Computed values

We ran PBEsol ΔSCF on r²SCAN+rVV10 geometries on a surface Ti atom (bonded to 8 Si, and to Br of the adsorbate; 0.1 Å above the adsorbate-free surface's top heavy atom; one of 2 alike) beside reacted Br2 (split into 2 × Br (on Ti)) on pristine C54 TiSi₂(001) (adsorption density 0.64 nm⁻²) (remark: its lab check passed, but had no case like this; the thin slab distorts; the surface is metastable, as it has a lower form; other products may be lower) and found that its Ti 2p3/2 chemical shift referenced to the substrate's own Ti 2p3/2 line is 0.82 eV.

We ran HSE06 on an added F atom (bonded to 1 Al at 1.73 Å; 1.4 Å into the amorphous Al2O3 from the interface) at an O vacancy with added F (charge +1; 1.4 Å into the amorphous Al2O3 from the interface) in a stack of Al₂O₃ (amorphous) on In₂O₃(001) (bixbyite) (remark: one small model of the interface) and found that its fluorine partial atomic charge (IAO scheme, ground state) is -0.54 e.

When Ru(dmbd)(CO)3 adsorbed on Al-terminated RuAl(100) precovered with 1.2 dmbd per nm² (1.61 nm² cell, dmbd: 2,3-dimethylbutadiene) is calculated with rev-vdW-DF2 (remark: this method missed its lab check on clean surfaces; it binds differently on the clean surface), the adsorption energy penalty vs. the clean surface (positive = weaker binding) is -0.01 eV.

When the Sb knock-on in Sb₂Te₃ (tetradymite structure, site with 6 Te neighbours, 140 atoms, T = 0 K, r2SCAN+rVV10 lattice, knock-on along [-0.07 1 -0.93 -0.04] at 44° to the closest bond direction, path passing 2.0 Å from the Sb atom 3.8 Å ahead, one run, E_PKA = 9.95 eV) is calculated with r²SCAN molecular dynamics, the potential energy relative to the perfect crystal at 8.03 fs is 0.23 eV, the potential energy relative to the perfect crystal at 10.9 fs is 0.43 eV, the potential energy relative to the perfect crystal at 16.73 fs is 1.04 eV, the potential energy relative to the perfect crystal at 22.79 fs is 1.88 eV, the potential energy relative to the perfect crystal at 36.19 fs is 3.52 eV and the potential energy relative to the perfect crystal at 52.06 fs is 3.76 eV.

When the association complex formed by MoH(O)₂Cl and AlH₃ in the gas phase before they exchange ligands to yield MoH₂(O)₂ and AlH₂Cl (in the singlet electronic state) is calculated with ωB97X-D3(BJ), the Mo-Cl bond length (bond that breaks during the reaction) is 2.24 angstrom, the Mo–Cl Mayer BO (bond cleaved in the reaction) is 1.07, the Al-H bond length (bond that breaks during the reaction) is 1.72 angstrom, the Al–H Mayer BO (bond cleaved in the reaction) is 0.50, the distance between the Mo and H atoms that become bonded in the reaction is 2.02 angstrom and the Mo-H Mayer bond order (bond formed by the reaction) is 0.41.

When a Ga atom (neighbours O at 1.84, 1.86 and 1.87 Å; H at 1.60 Å; nearest metal Zn at 3.01 Å; 1.6 Å from the defect) at an O vacancy holding one H (charge +1; as H on metal; the missing O was bonded to 2 Ga and 1 Zn; nearest metals Ga at 1.7 Å, Zn at 2.2 Å, Ga at 2.9 Å, Ga at 3.0 Å and Zn at 3.3 Å) in amorphous 1:2:1 indium-gallium-zinc oxide is calculated with HSE06 on r²SCAN geometries (remark: such values missed their lab check; a learned potential made the glass; includes a lasting rearrangement of the glass; the sign means little, as η is near 1), the C_Q(⁷¹Ga) is 14.2 MHz and the quadrupolar asymmetry is 0.94.

When the Al vacancy complexed with Hf replacing Al (V_{Al}–Hf_{Al}) in theta-Al₂O₃ [C2/m] (charge 0, spin 1, on the Al site with 4 O at a mean 1.77 Å and the Al site with 4 O at a mean 1.77 Å, about Cs symmetry, nucleus: O with 2 Al at 1.79 to 1.89 Å, with the most spin, mean of 2 alike) is calculated with PBEsol on HSE06 geometries (remark: the ground state is unsure), the isotropic part of the ¹⁷O hyperfine tensor is -15.2 MHz, the uniaxial hyperfine constant b of the oxygen-17 nucleus (A∥ = a + 2b) is -48.6 MHz, the ¹⁷O NQCC is -10.2 MHz and the local spin population from Voronoi analysis is 0.646 electrons.

We ran ωB97M-V/C-PCM//B3LYP-D4 on In–O bond cleavage in In(OH)F(H₂O)-OIn(OH)₂(H₂O) (a cluster model of In₂O₃) by H₃PO₄ in aqueous solution (1 M etchant, 3 more waters treated explicitly, bond from the metal to the incoming group forms first) (remark: this method missed its lab check; includes the metal's uptake of water; the metal may hold too few waters; forms with a further bridge, which can be much lower, were left out) and found that its G_rel of the reactant complex (RC) at 25 °C, with the infinitely separated reactants set to zero is -111.8 kJ/mol, its Gibbs free energy of the first transition state (In-O bond formation) relative to the separated reactants at 25 °C is -100.9 kJ/mol, its Gibbs energy at 25 °C of the second transition state, where the indium–oxygen bond breaks, referenced to infinitely separated reactants is -105.6 kJ/mol and its relative Gibbs energy of the post-reaction complex (25 °C, separated reactants as zero) is -103.0 kJ/mol.

We ran PBEsol on wurtzite AlN with Sr on 25% of the cation sites and Ge on 25% of the cation sites (stress-free, one quasi-random Al24Sr12Ge12N48 cell, single domain) (remark: not checked against measurements) and found that its e33 piezoelectric coefficient is 0.86 C m⁻², its e31 piezoelectric coefficient is -0.36 C m⁻², its e15 piezoelectric coefficient is -0.26 C m⁻² and its piezoelectric modulus e31,f of a laterally clamped film is -0.67 C m⁻².

We ran TASK on near-interface Ti_Al in an a-Al₂O₃/a-InGa₃Zn₂O₈ stack (z = 0.0 Å into a-InGa₃Zn₂O₈ (z = 0 at interface 1), bonding neighbors: 5 O) (remark: one site in one model; one charge is only metastable; the glass itself may hold the carrier) and found that its thermodynamic transition level ε(+1/0) relative to the valence band maximum of amorphous InGa₃Zn₂O₈ is 3.16 eV.

We ran transition-state theory on RPBE with r²SCAN+rVV10's prefactor on an individual tungsten adatom on a two-monolayer pseudomorphic niobium film on Ta(110) (remark: not checked against measurements; the added element's arrangement is assumed) and found that its rate constant k_hop(25 °C) per path, easiest direction is 8700 s⁻¹, its rate constant k_hop(100 °C) per path, easiest direction is 390000 s⁻¹, its rate constant k_hop(250 °C) per path, easiest direction is 3.1e+07 s⁻¹ and its rate constant k_hop(400 °C) per path, easiest direction is 3.4e+08 s⁻¹.

When Hf on Mg's site in MgO [Fm-3m] (net spin 0 μB at charge +2 and 1 μB at charge +1) is calculated with HISS (remark: such values missed their lab check), the vertical photoluminescence energy for electron capture at charge +2 is 0.25 eV, the vertical photoionisation energy for electron release from charge state +1 is 2.98 eV, the vertical photoluminescence energy for hole capture at charge +1 is 4.83 eV and the vertical excitation energy from the VBM to the defect level, initial charge state +2 is 7.56 eV.

We ran HSE06+D3(BJ) on an O vacancy near the interface of amorphous HfO₂ on monolayer WSe₂ (z = 5.2 Å into a-HfO₂ (z = 0 at interface 1), bonding neighbors: 4 Hf) (remark: one site in one model; this method missed its lab check) and found that its isotropic Hf-177 hyperfine coupling constant of the atom with the largest spin density, charge state +1 is 104.6 MHz.

When Si on C's site in Mo2C [Pbcn] is calculated with RPBE on r²SCAN geometries (remark: not checked against measurements), the dissolution energy of Si with bulk Si and diamond as reference states is 3.10 eV.

We ran DD-r²SCAN + one-dimensional multiphonon theory with HSE06 coupling on Zr on Ga's site next to a vacancy of Ga in β-Ga2O3 [C2/m] (on the Ga site with 4 O neighbours at a mean 1.84 Å and the Ga site with 4 O neighbours at a mean 1.84 Å, net spin 1 μB at charge +1 and 2 μB at charge 0, in a metastable form at charge +1) (remark: it has rearranged away from the named sites; one charge is never the lowest (negative U); may be a broken-symmetry spin state; the host also self-traps holes; its two charges lie on unlike sites; from an extrapolated curve; near or past the s-wave limit, so it only shows fast capture; such values missed their lab check badly, and real capture can be far faster) and found that its direct non-radiative multiphonon capture cross-section for holes at 300 K, defect initially in charge state 0 is 2e-14 cm².

When a Cl atom (bonded to W, and to Si of the surface; one of 3 alike) of intact adsorbed WCl5 on clean Si-Co-Si trilayer-terminated CoSi₂(111) (adsorption density 0.91 nm⁻²) is calculated with r²SCAN ΔSCF on r²SCAN+rVV10 geometries (remark: its lab check passed, but had no case like this; may be in another magnetic state; at best metastable, as a reacted form is lower), the Cl 2p3/2 binding energy (referenced to the Fermi level, calibrated to one measured line) is 198.60 eV.

When an O atom (bonded to 4 Zn; 2.47 Å from the defect) at an O vacancy holding two H (charge 0; as two H on metals; the missing O was bonded to 1 Ga and 3 Zn; nearest metals Zn at 2.0 Å, Ga at 2.2 Å, Zn at 2.3 Å, Zn at 2.3 Å and Ga at 3.3 Å) in amorphous gallium zinc oxide with an atomic Ga:Zn ratio of 1:2 is calculated with HSE06 on r²SCAN geometries (remark: such values missed their lab check; a learned potential made the glass), the C_Q(¹⁷O) is -1.55 MHz.

When the band of the antisymmetric C-H stretch of CH2 bonded to C and three Mo (one mode per cell) at the reacting site before the step Et* + H* → C2H6 (earlier: C2H6 dissociates at a bond to H) on pristine Mo(110) (computational cell 1.1 nm² in area) is calculated with r²SCAN+rVV10 (remark: not checked against measurements), the IR intensity per cell with the field normal to the surface is 0.0 km/mol.

When the polar Pca2₁ phase of Hf₀.₅Zr₀.₅O₂ with 12.5 cat.% Tm and compensating vacancies on 3.12% of O sites (σ = 0, one Hf₁₄Zr₁₄Tm₄O₆₂ SQS supercell, coherent polarization reversal with polar/spacer layer exchange) is calculated with r2SCAN (remark: not checked against measurements), the polarization reversal barrier is 38.4 meV per formula unit, the E_reversed − E_initial (dopants fixed in place) is 36.5 meV per formula unit and the spontaneous polarization Ps (half the switched charge along c) is 39.3 μC/cm².

We ran r²SCAN+rVV10 on an uncharged 180° domain wall in SnS-type SiS monolayer (started between two rows, two walls per 6 cells) (remark: not checked against measurements; the wall may be at a saddle, and functionals differ widely) and found that its σDW (negative if stripe domains are more stable) is 196.74 meV/Å and its maximum polar displacement within a domain as a fraction of the single-domain value is 1.14.

When an In atom (bonded to 6 O at 2.10 to 2.25 Å) in amorphous 2:1:3 indium-gallium-zinc oxide (quenched structure 5, no defects) is calculated with r2SCAN (remark: such values missed their lab check, which had only other elements; a learned potential made the glass), the C_Q (e²qQ/h) of ¹¹⁵In is 124 MHz and the quadrupolar asymmetry is 0.77.

When gaseous RhFCl2 (name: dichlorofluororhodium) is calculated with G0W0@ωB97X-D3(BJ)//ωB97X-D3(BJ) (remark: not checked against measurements), the electron binding energy of occupied level 19, numbered downward from the highest with degenerate levels taken together is 15.1 eV, the electron binding energy of occupied level 20, numbered downward from the highest with degenerate levels taken together is 15.9 eV, the electron binding energy of occupied level 21, numbered downward from the highest with degenerate levels taken together is 16.3 eV, the electron binding energy of occupied level 22, numbered downward from the highest with degenerate levels taken together is 16.4 eV, the electron binding energy of occupied level 23, numbered downward from the highest with degenerate levels taken together is 17.0 eV and the electron binding energy of occupied level 24, numbered downward from the highest with degenerate levels taken together is 25.3 eV.

When the reaction B-N-H* + Ti(NMe2)4 → B-N-Ti(NMe2)3* + HNMe2 (next cycle's ligand exchange; following N-H* + BCl3 → N-BCl2* + HCl and then N-BCl2* + NH3 → N-BCl(NH2)* + HCl and then N-BCl(NH2)* + NH3 → N-B(NH2)2* + HCl; the grafted B is bonded to one NH of the surface) on β-Si3N4(0001) with 6.0 NH2 and 6.0 NH per nm² (1.50 nm² cell) is calculated with HSE06-D3(BJ)//r²SCAN+rVV10 (remark: r2SCAN+rVV10 missed its lab check on barriers), the energy barrier relative to the adsorbed reactants is 0.68 eV, the ΔE‡ relative to separated reactants is -0.09 eV, the ΔE‡_rev (adsorbed products → TS) is 0.94 eV and the overall activation energy (maximum energy increase from any state to any later state, including desorption) is 0.68 eV.

We ran LDA on a bilayer of GaSe-type GaInS2 (S-In-Ga-S from the bottom) on HfSe2 in AbC CbbC stacking (site order bottom to top, uppercase = anion, coherently strained layers) (remark: not checked against measurements) and found that its energy relative to AbC AccA stacking is 68.81 meV per unit cell, its interlayer spacing d (between the facing atomic planes) is 3.528 angstrom and its electrostatic potential difference (vacuum above minus vacuum below) is 456.5 mV.

We ran PBEsol + transition-state theory with r²SCAN vibrations on a single Pd vacancy on Si-terminated PdSi(001) (MnP type) (ideal bulk truncation, energetically most favorable termination) (remark: the same calculation in r2SCAN missed its lab check on pure metals' adatoms; its lowest form is Si vacancy plus Pd vacancy plus Si adatom; a lower path may exist; a lower form of the defect may exist; may depend on the cell's size; this ideal face wouldn't be stable in equilibrium) and found that its log10 D_defect (cm²/s) at 300 °C, ∥ [010] is -16.7.

When cation–anion codoped Pca2₁ Hf₀.₅Zr₀.₅O₂ (Gd on 12.5% of cation sites, F on 6.25% of anion sites) (zero pressure, single Hf₁₄Zr₁₄Gd₄O₆₀F₄ SQS realization, uniform (no nucleation or domain walls) switching through the tetragonal phase) is calculated with r²SCAN+rVV10 (remark: the tetragonal structure is distorted; 4f levels left out), the volume per cation at the transition state is 34.63 Å^3 and the calculated band-gap energy (at the transition state) is 4.59 eV.

When S replacing P complexed with N replacing P (S_{P}–N_{P}) in GaP (charge 0, spin 1/2, about Cs symmetry, nucleus: S with 4 Ga at 2.40 to 2.59 Å, part of the defect, 2.59 Å from the atom with the most spin) is calculated with DD-PBE0 on HSE06 geometries (remark: this charge is never the stable one), the quadrupole coupling constant (QCC) eQV_zz/h for sulfur-33 is 5.69 MHz and the local spin population from Voronoi analysis is 0.054 electrons.

We ran PBEsol on HSE06 geometries on Nb replacing Hf complexed with La replacing Hf (Nb_{Hf}–La_{Hf}) in m-HfO₂ (charge -1, spin 1/2, about C1 symmetry, nucleus: La with 7 O at 2.25 to 2.44 Å, part of the defect, 3.34 Å from the atom with the most spin) (remark: hardly checked against measurements for such a metal; the isotropic part lacks core polarization) and found that its isotropic hyperfine constant a_iso of ¹³⁹La is 0.99 MHz and its ¹³⁹La dipolar hyperfine term A_dip (A∥ = A_iso + 2A_dip) is 0.54 MHz.

When the bimolecular oxidative-addition reaction between Ir(CH₂CHCH₂)(CO)₂(g) and HI(g) producing IrH(CH₂CHCH₂)I(CO)₂(g) is calculated with transition-state theory with Eckart tunneling on PBE0-D3(BJ)//ωB97X-D3(BJ) (remark: the same calculation in ωB97M-V missed its lab check on rates; overstated, as the saddle lies below the reactants; may be far slower at low pressure), the log₁₀[k∞(100 °C)/(cm³ molec⁻¹ s⁻¹)] is -10.3, the log₁₀[k∞(200 °C)/(cm³ molec⁻¹ s⁻¹)] is -11.0, the log₁₀[k∞(300 °C)/(cm³ molec⁻¹ s⁻¹)] is -11.5 and the log₁₀[k∞(400 °C)/(cm³ molec⁻¹ s⁻¹)] is -11.8.

We ran r²SCAN+rVV10 on the reaction Si-Si + HBr → Si-Br + H-Si of one molecule with one Si-Si bond in hydrogenated amorphous silicon carbide (SiC:H) with 42% H (modelled as Si40C44H60) (at one 2.39 Å bond picked as typical, with the attacked Si bonded to 1 H, 2 C and 1 Si, and the leaving Si to 2 C and 2 Si at angles of 95°, 115° and 130° to the bond) (remark: this method missed its lab check on reaction energies; the glass is a bond-switching model) and found that its ΔG_rxn (25 °C, each gas at 1 bar) is 1.73 eV, its ΔG_rxn (400 °C, each gas at 1 bar) is 2.35 eV and its ΔG_rxn (900 °C, each gas at 1 bar) is 3.14 eV.

We ran HSE06 on r²SCAN geometries on an O atom (bonded to 2 Ga and 1 Zn at 1.83 to 1.94 Å) in amorphous gallium zinc oxide with an atomic Ga:Zn ratio of 2:1 (quenched structure 5, no defects) (remark: such values missed their lab check; a learned potential made the glass) and found that its C_Q(¹⁷O) is 5.36 MHz.

When Fe migration by the vacancy mechanism in HfN [Fm-3m] (on Hf's site, paired with a vacancy of Hf) is calculated with optB86b-vdW on r²SCAN geometries (remark: not checked against measurements), the solute–vacancy binding enthalpy at 0 K (positive when the pair is bound) is 0.01 eV.